Within HSE06 ΔSCF on r2SCAN+rVV10 geometries, a Cl atom (bonded to Ti of the surface) of reacted SiMe3Cl (split into C3H9Si (on O) and Cl (on Ti)) on clean rutile TiO₂(110) surface (surface coverage 0.87 nm⁻²) (remark: not checked against measurements; other products may be lower) is found to have a shift in chlorine 2p3/2 binding energy from that of chlorine bonded to silicon in trimethylchlorosilane (TMCS) vapor of -1.32 eV.

Within PBEsol ΔSCF on r2SCAN+rVV10 geometries, a Cl atom (bonded to W) of intact adsorbed WOCl4 on bare TiN(100) surface (surface coverage 0.86 nm⁻²) (remark: not checked against measurements; a charge-transfer final state, so the main line may lie higher) is found to have a BE(Cl 2p3/2) + Φ(adsorbate-free surface) − BE(Cl 2p3/2, Cl bonded to W in WOCl₄ gas) of -5.11 eV.